{"compound": "amorphous SiO2 with 4.1 OH per nm²", "system": "reaction O-H* + Hf(OtBu)4 → O-Hf(OtBu)3* + tBuOH (Hf(OtBu)4 = tetrakis(tert-butoxo)hafnium) at a full inhibitor layer of (dimethylamino)trimethylsilane (bound by SiMe3(NMe2) + H* → SiC3H9* + C2H7N; 2.8 per nm²), 1.45 nm² cell, gas at 10 Pa", "method": "transition-state theory on r2SCAN+rVV10", "remark": "not checked against measurements; from a constrained structure, not a true saddle; one patch of a glass that a learned potential made; the slab has a lower form; with estimated vibrations", "Arrhenius activation energy of the surface reaction starting from the adsorbed state at 250 °C [eV]": 2.14, "log10 of the prefactor of the reaction from the adsorbed state in s⁻¹ at 250 °C": 8.7, "lg(k/s⁻¹) for the reaction starting from the adsorbed state, 250 °C": -11.9, "log10 of the fraction of impinging molecules that react at 250 °C": -25.9}
{"compound": "Mo(110) (clean surface)", "system": "reaction BuPO3H2 → O2P(OH)Bu* + H* (by O-H scission; BuPO3H2 = butylphosphonic acid), 1.12 nm² cell, gas at 10 Pa", "method": "transition-state theory on r2SCAN+rVV10", "remark": "this method missed its lab check on sticking probabilities", "Arrhenius activation energy of the surface reaction starting from the adsorbed state at 250 °C [eV]": 0.02, "log10 of the prefactor of the reaction from the adsorbed state in s⁻¹ at 250 °C": 12.9, "lg(k/s⁻¹) for the reaction starting from the adsorbed state, 250 °C": 12.6, "log10 of the reverse rate constant in s⁻¹ at 250 °C": -5.2, "log10 of the fraction of impinging molecules that react at 250 °C": 0.0}
{"compound": "a-Al2O3 with a surface OH coverage of 7.2 per nm²", "system": "reaction O-H* + MoO2Br2 → O-MoO2Br* + HBr at a full inhibitor layer of (dimethylamino)trimethylsilane (bound by SiMe3(NMe2) + H* → SiC3H9* + C2H7N; 2.7 per nm²), less one molecule per cell,, 1.11 nm² cell, gas at 10 Pa", "method": "transition-state theory on HSE06-D3(BJ)//r2SCAN+rVV10", "remark": "not checked against measurements; one patch of a glass that a learned potential made; the slab has a lower form; with estimated vibrations", "Arrhenius activation energy of the surface reaction starting from the adsorbed state at 400 °C [eV]": 0.68, "lg(k/s⁻¹) for the reaction starting from the adsorbed state, 400 °C": 8.1, "log10 of the reverse rate constant in s⁻¹ at 400 °C": 12.2, "Arrhenius activation energy for product desorption into the gas phase at 400 °C [eV]": 0.36, "log10 k_des (k_des in s⁻¹) for the gaseous product at 400 °C": 12.1, "log10 of the fraction of impinging molecules that react at 400 °C": 0.0}
{"compound": "hydroxylated (0001) surface of hexagonal La2O3 with 10.0 OH groups per nm²", "system": "reaction HfCl4 → HfCl3* + Cl*, 1.20 nm² cell, gas at 10 Pa", "method": "transition-state theory on HSE06-D3(BJ)//r2SCAN+rVV10", "remark": "r2SCAN+rVV10 missed its lab check on sticking probabilities; includes a rearrangement of the surface; other bonds change too; the slab has a lower form; the surface has many forms, and lower ones may exist", "Arrhenius activation energy of the surface reaction starting from the adsorbed state at 250 °C [eV]": 0.67, "lg(k/s⁻¹) for the reaction starting from the adsorbed state, 250 °C": 6.4, "log10 of forward reaction events per site per second at 250 °C, disregarding the reverse reaction": 4.1}
{"compound": "amorphous Si3N4 film surface with NH2 and NH site densities of 4.3 and 4.3 nm⁻², respectively", "system": "reaction [C2H3O2]* + Mo(PhEt)2 → [C2H3O2]Mo(PhEt)* + PhEt (Mo(PhEt)2 = bis(ethylbenzene)molybdenum) at a full inhibitor layer of acetic acid (bound by AcOH + NH2* → C2H3O2* + NH3; 4.3 per nm²), 1.16 nm² cell, gas at 10 Pa", "method": "transition-state theory on HSE06-D3(BJ)//r2SCAN+rVV10", "remark": "not checked against measurements; crowded by its periodic images; from a constrained structure, not a true saddle; its edge-sharing tetrahedra may be unusually reactive; one patch of a glass that a learned potential made; the slab has a lower form; the top may be a constrained point on the way into the layer; with estimated vibrations", "Arrhenius activation energy of the surface reaction starting from the adsorbed state at 250 °C [eV]": 2.70, "lg(k/s⁻¹) for the reaction starting from the adsorbed state, 250 °C": -14.4}
{"compound": "bare W(110)", "system": "reaction C3H9Si* + H2O → C3H10Si + OH* at a full inhibitor layer of chlorotrimethylsilane (bound by SiMe3Cl → SiC3H9* + Cl*; 2.0 per nm²), 1.48 nm² cell, gas at 10 Pa", "method": "transition-state theory on rev-vdW-DF2//r2SCAN+rVV10", "remark": "r2SCAN+rVV10 missed its lab check on layers' densities and losses; includes a rearrangement of the surface; the products lie above the transition state", "Arrhenius activation energy of the surface reaction starting from the adsorbed state at 250 °C [eV]": 0.22, "lg(k/s⁻¹) for the reaction starting from the adsorbed state, 250 °C": 10.5}
{"compound": "OH-terminated a-MoO3 (4.1 OH/nm²) as a model for molybdenum native oxide", "system": "reaction Mo(CO)6 → Mo(CO)5* + CO, 1.46 nm² cell, gas at 10 Pa", "method": "transition-state theory on optB88-vdW//r2SCAN+rVV10", "remark": "r2SCAN+rVV10 missed its lab check on sticking probabilities; from a constrained structure, not a true saddle; one patch of a glass that a learned potential made; with estimated vibrations", "Arrhenius activation energy of the surface reaction starting from the adsorbed state at 250 °C [eV]": 1.32, "lg(k/s⁻¹) for the reaction starting from the adsorbed state, 250 °C": 0.1, "log10 of the fraction of impinging molecules that react at 250 °C": -9.6}
{"compound": "Ru(0001) (clean surface)", "system": "reaction [C4H10O3P]H* + Ru(EtCp)(dmpd) → [C4H10O3P]Ru(EtCp)* + Hdmpd (Ru(EtCp)(dmpd) = (2,4-dimethylpentadienyl)(ethylcyclopentadienyl)ruthenium) at a full inhibitor layer of butylphosphonic acid (bound by BuPO3H2 → PC4H10O3* + ½ H2; 5.7 per nm²), 1.57 nm² cell, gas at 10 Pa", "method": "transition-state theory on rev-vdW-DF2//r2SCAN+rVV10", "remark": "not checked against measurements; from a constrained structure, not a true saddle; the reference layer relaxed to a lower form; with estimated vibrations", "Arrhenius activation energy of the surface reaction starting from the adsorbed state at 250 °C [eV]": 7.09, "lg(k/s⁻¹) for the reaction starting from the adsorbed state, 250 °C": -54.3, "log10 of the fraction of impinging molecules that react at 250 °C": -69.1}
{"compound": "Cu(111) (clean surface)", "system": "reaction [C4H9O3P]H* + Hf(NEtMe)4 → [C4H9O3P]Hf(NEtMe)3* + HNEtMe (Hf(NEtMe)4 = tetrakis(ethylmethylamido)hafnium) at a full inhibitor layer of butylphosphonic acid (bound by BuPO3H2 → PC4H10O3* + ½ H2; 5.4 per nm²), less one molecule per cell,, 1.48 nm² cell, gas at 10 Pa", "method": "transition-state theory on rev-vdW-DF2//r2SCAN+rVV10", "remark": "not checked against measurements; an unconfirmed saddle; the reference layer relaxed to a lower form; with estimated vibrations", "Arrhenius activation energy of the surface reaction starting from the adsorbed state at 250 °C [eV]": 1.79, "lg(k/s⁻¹) for the reaction starting from the adsorbed state, 250 °C": -6.3, "log10 of the fraction of impinging molecules that react at 250 °C": -22.6}
{"compound": "a-HfO2 with a surface OH coverage of 6.7 per nm²", "system": "reaction [C4H9S]* + HfI4 → I* + [C4H9S]HfI3 at a full inhibitor layer of butanethiol (bound by BuSH + OH* → C4H9S* + H2O; 3.3 per nm²), 1.19 nm² cell, gas at 10 Pa", "method": "transition-state theory on ωB97M-V//r2SCAN+rVV10", "remark": "not checked against measurements; from a constrained structure, not a true saddle; one patch of a glass that a learned potential made; with estimated vibrations", "Arrhenius activation energy of the surface reaction starting from the adsorbed state at 250 °C [eV]": 0.75, "lg(k/s⁻¹) for the reaction starting from the adsorbed state, 250 °C": 5.9, "log10 of the fraction of impinging molecules that react at 250 °C": 0.0}
{"compound": "Co(0001) (clean surface)", "system": "reaction Hf(NMe2)4 → C8H23HfN4* + H* (by C-H scission; Hf(NMe2)4 = tetrakis(dimethylamido)hafnium) at a full inhibitor layer of 3-hexyne (bound by hexyne → C6H9* + ½ H2; 3.4 per nm²), less one molecule per cell,, 1.47 nm² cell, gas at 10 Pa", "method": "transition-state theory on rev-vdW-DF2//r2SCAN+rVV10", "remark": "not checked against measurements; with estimated vibrations", "Arrhenius activation energy of the surface reaction starting from the adsorbed state at 250 °C [eV]": 0.91, "lg(k/s⁻¹) for the reaction starting from the adsorbed state, 250 °C": 1.2, "log10 of the reverse rate constant in s⁻¹ at 250 °C": 8.5, "log10 of the fraction of impinging molecules that react at 250 °C": -12.2}
{"compound": "TiN(111) with a full monolayer of O at the next-layer N lattice sites and 1/3 ML H bonded to O", "system": "reaction O-H* + Ru(tmm)(CO)3 → O-Ru(CO)3(tmm·H)* (Ru(tmm)(CO)3 = tricarbonyl(trimethylenemethane)ruthenium), 0.93 nm² cell, gas at 10 Pa", "method": "transition-state theory on rev-vdW-DF2//r2SCAN+rVV10", "remark": "this method missed its lab check on sticking probabilities; a structure isn't fully relaxed; the saddle may be that of another motion", "Arrhenius activation energy of the surface reaction starting from the adsorbed state at 250 °C [eV]": 1.49, "lg(k/s⁻¹) for the reaction starting from the adsorbed state, 250 °C": -1.4, "log10 of the reverse rate constant in s⁻¹ at 250 °C": 0.3, "log10 of forward reaction events per site per second at 250 °C, disregarding the reverse reaction": -9.7}
{"compound": "Cu2O(100) model of the Cu native oxide, with 5.6 bridging OH sites per nm²", "system": "reaction O-H* + HfCl4 → O-HfCl3* + HCl at a full inhibitor layer of acetic acid (bound by AcOH + OH* → C2H3O2* + H2O; 5.6 per nm²), less one molecule per cell,, 1.43 nm² cell, gas at 10 Pa", "method": "transition-state theory on r2SCAN+rVV10", "remark": "not checked against measurements; an unconfirmed saddle; with estimated vibrations", "Arrhenius activation energy of the surface reaction starting from the adsorbed state at 250 °C [eV]": 1.36, "log10 of the prefactor of the reaction from the adsorbed state in s⁻¹ at 250 °C": 13.1, "lg(k/s⁻¹) for the reaction starting from the adsorbed state, 250 °C": 0.0, "log10 of the fraction of impinging molecules that react at 250 °C": -0.1}